DFT-r2SCAN run on Zn4MoTi5 [P4/mmm, no. 123], neutral Zn-on-Ti antisite (site 2 of 3), periodic cell with 40 atoms finished: density of states N(E) averaged over approximately EF ± 0.4 eV = 0.778 states/eV per atom